DFT results

| Crystal | Symmetry | Theory | Result |
|---|---|---|---|
| RbLaSe2 | R-3m, no. 166 | r²SCAN+rVV10 | volumetric mass density 4.70 g/cm³; energy above the lowest-energy combination of other phases -143 meV/atom; E_coh 4.69 eV per atom |
| SnSi4O(AsO4)6 | R-3, no. 148 | DD-r²SCANH with spin-orbit coupling | computed band gap 7.8 eV |